| formula | system | theory | remark | site-minimum formation energy, charge +1 [eV] | energy of formation at the most favourable site (charge -1, only the hydride included at -1) [eV] |
|---|---|---|---|---|---|
| hydrogen interstitial (H_i) in a-In-Sn-Zn-O with In:Sn:Zn = 4:1:1 | number of atoms: 150, sample index: 5, Fermi level: CBM, reference: ½H2 | HSE06 (relaxed in HSE06) | a learned potential made the glass; not checked against measurements | -1.66 | 0.98 |